Calculated properties

DFT-PBEsol run on Al3Ga4NAs6 (R3m), on the lattice of Ga4Al3NP6 finished: min. optical phonon freq. at Γ (imag. as negative) = 31.14 cm-1
PET-OMat-S (machine-learned potential) run on Ti2Pt2GeSi (R3m) finished: min. optical phonon freq. at Γ (imag. as negative) = 81.30 cm-1, κ_l,avg (300 K) = 19.29 W/m-K, lattice thermal conductivity perpendicular to the c axis at 300 K = 19.51 W/m-K, phonon thermal conductivity along the c-axis at 300 K = 18.86 W/m-K, κ_l,avg (300 K, no isotope scattering) = 19.73 W/m-K
AM05 run on AuAgCs6O2 (P-6m2) finished: min. optical phonon freq. at Γ (imag. as negative) = 15.09 cm-1
DFT-r2SCAN run on rock-salt tantalum monocarbide, +3% uniaxial strain along [111], other dimensions held finished: min. optical phonon freq. at Γ (imag. as negative) = 496.8 cm-1